Calculated properties

crystal & case & method & remark & result \\
\hline
amorphous Si$_3$N$_4$ film surface with NH$_2$ and NH site densities of 4.3 and 4.3 nm⁻², respectively & (cyclopentadienyl)tris(dimethylamido)hafnium adsorbed on a full inhibitor layer of butylamine (bound by BuNH2 → C4H11N*; 1.7 per nm²), less one molecule per cell,, 10 Pa gas pressure, 1.16 nm² cell & transition-state theory on HSE06-D3(BJ)//r²SCAN+rVV10 & not checked against measurements; one patch of a glass that a learned potential made; the slab has a lower form; with estimated vibrations & base-10 logarithm of the equilibrium fractional coverage of the intact adsorbate at 250 °C, without reactions -3.9 \\
amorphous SiO$_2$ with 4.1 OH/nm² & butylphosphonic acid adsorbed, 10 Pa gas pressure, 1.45 nm² cell & transition-state theory on rev-vdW-DF2//r²SCAN+rVV10 & not checked against measurements; one patch of a glass that a learned potential made; the slab has a lower form & base-10 logarithm of the equilibrium fractional coverage of the intact adsorbate at 250 °C, without reactions -2.5 \\
clean Cu(111) & tetrakis(dimethylamido)zirconium adsorbed on a full inhibitor layer of butanethiol (bound by BuSH → C4H9S* + ½ H2; 6.1 per nm²), 10 Pa gas pressure, 1.48 nm² cell & transition-state theory on rev-vdW-DF2//r²SCAN+rVV10 & not checked against measurements; with estimated vibrations & base-10 logarithm of the equilibrium fractional coverage of the intact adsorbate at 250 °C, without reactions -11.8 \\
clean TiN(100) surface & tricarbonyl(2,3-dimethylbutadiene)ruthenium adsorbed on a full inhibitor layer of butanal (bound by butanal → C4H7O* + ½ H2; 5.6 per nm²), 10 Pa gas pressure, 1.78 nm² cell & transition-state theory on rev-vdW-DF2//r²SCAN+rVV10 & not checked against measurements; with estimated vibrations & base-10 logarithm of the equilibrium fractional coverage of the intact adsorbate at 250 °C, without reactions -9.9 \\
amorphous HfO$_2$ with 6.7 OH/nm² & HfCl4 adsorbed on a full inhibitor layer of trimethoxy(phenyl)silane (bound by SiPh(OMe)3 + H* → SiC8H11O2* + CH4O; 2.5 per nm²), less one molecule per cell,, 10 Pa gas pressure, 1.19 nm² cell & transition-state theory on HSE06-D3(BJ)//r²SCAN+rVV10 & not checked against measurements; one patch of a glass that a learned potential made; the reference layer relaxed to a lower form; with estimated vibrations & base-10 logarithm of the equilibrium fractional coverage of the intact adsorbate at 250 °C, without reactions 0.0 \\
clean W(110) & MoOF4 adsorbed on a full inhibitor layer of bis(dimethylamino)dimethylsilane (bound by SiMe2(NMe2)2 → SiC4H12N* + C2H6N*; 1.3 per nm²), less one molecule per cell,, 10 Pa gas pressure, 1.48 nm² cell & transition-state theory on optB88-vdW//r²SCAN+rVV10 & not checked against measurements; with estimated vibrations & base-10 logarithm of the equilibrium fractional coverage of the intact adsorbate at 400 °C, without reactions 0.0 \\
amorphous Al$_2$O$_3$ with 7.2 OH/nm² & Mo(CO)6 adsorbed on a full inhibitor layer of CF3COOH (bound by CF3COOH + OH* → C2O2F3* + H2O; 3.6 per nm²), less one molecule per cell,, 10 Pa gas pressure, 1.11 nm² cell & transition-state theory on r²SCAN+rVV10 & not checked against measurements; one patch of a glass that a learned potential made; the slab has a lower form; with estimated vibrations & base-10 logarithm of the equilibrium fractional coverage of the intact adsorbate at 250 °C, without reactions -2.9 \\
clean Ru(0001) & triethylaluminium adsorbed on a full inhibitor layer of aniline (bound by aniline → C6H6N* + ½ H2; 1.9 per nm²), 10 Pa gas pressure, 1.57 nm² cell & transition-state theory on optB88-vdW//r²SCAN+rVV10 & not checked against measurements; with estimated vibrations & base-10 logarithm of the equilibrium fractional coverage of the intact adsorbate at 250 °C, without reactions 0.0 \\